[r2SCAN] La2MgNi4As3 (P-4m2, No. 115): (ρλ)_max (worst transport axis) = 25.6 ×10⁻¹⁶ Ω m²
[r2SCAN] NiRhPd (I4mm, No. 107): (ρλ)_max (worst transport axis) = 10.8 ×10⁻¹⁶ Ω m², current spin polarization = 19 %
[r2SCAN] Ba2Cu4GaGe3 (P-4m2, No. 115): (ρλ)_max (worst transport axis) = 23.7 ×10⁻¹⁶ Ω m²
[r2SCAN] Zr6NiS2 (P-62m, No. 189): (ρλ)_max (worst transport axis) = 70.6 ×10⁻¹⁶ Ω m²
[r2SCAN] UCoSi2 (Cmcm): (ρλ)_max (worst transport axis) = 44.2 ×10⁻¹⁶ Ω m²
[r2SCAN] CaFe4Sn6 (Fmm2, No. 42): (ρλ)_max (worst transport axis) = 80.0 ×10⁻¹⁶ Ω m²
[r2SCAN] Nb2Cr3Ru (P63/mmc, No. 194): (ρλ)_max (worst transport axis) = 26.8 ×10⁻¹⁶ Ω m²
[r2SCAN] Ru2RhGa3 (P4/mmm, No. 123): (ρλ)_max (worst transport axis) = 13.1 ×10⁻¹⁶ Ω m²
[r2SCAN] Ta2Nb5W (I4/mmm, No. 139): (ρλ)_max (worst transport axis) = 7.07 ×10⁻¹⁶ Ω m²
[r2SCAN] Ba2Cu2Zn3 (C2/m, No. 12): (ρλ)_max (worst transport axis) = 22.5 ×10⁻¹⁶ Ω m²
[r2SCAN] YPdB4 (I4/mmm, No. 139): (ρλ)_max (worst transport axis) = 28.0 ×10⁻¹⁶ Ω m²
[r2SCAN] ScZr5Rh6 (Cmmm): (ρλ)_max (worst transport axis) = 8.42 ×10⁻¹⁶ Ω m²